Compound	Symmetry	Method	Bulk modulus [GPa]
In6As5Sb	P-4m2	PET-OMat-S+D3(BJ) (machine-learned potential)	51
Co<sub>4</sub>Pt<sub>3</sub>	I4/mmm, tetragonal	MACE-MPA-0 (machine-learned potential)	240
CsTl<sub>2</sub>NbTeSe<sub>3</sub>	Cm, monoclinic	PET-OMat-S (machine-learned potential)	8
ScCuSeS	Cm, monoclinic	DFT (PBEsol)	88